a free-standing (001) film of 6 cation layers cut from antipolar orthorhombic (Pbca) HfO2, indexed on a 10.0 × 5.2 × 5.0 Å cell, at -3% biaxial strain, bare
functional: PBEsol on r2SCAN+rVV10 geometries
remark: not checked against measurements
surface formation energy (mean of both faces, relative to the equally strained crystal): 1.85 J m⁻²
ΔE vs. unstrained bulk m-phase (P21/c): 610.5 meV per cation
total energy of the uncleaved crystal at matching strain relative to that of undeformed monoclinic bulk (space group P21/c): 138.6 meV per cation
abs. face-to-face vacuum-level offset: 0.00 eV